Calculated properties

[LDA] NbMo7 [C2/m]: mean distance between the niobium site and the 8 closest atoms = 2.717 Å